Calculated properties

Crystal  Space group  System  Method  Electronic DOS in a window of about ±0.4 eV centered on the Fermi energy [states/eV per atom]
Zr3Ti3NiSb2  P31m  vanadium substituting for Ti, site fraction 1/9  HSE06  0.571
Ti3CoAl8  P2/m  neutral Al vacancy (site 4 of 5), 24-atom cell  LDA  0.608
HfTaW2Si4C8  Cm  -  r2SCAN  0.298
MgNi2In4  R-3m  -  LDA  0.482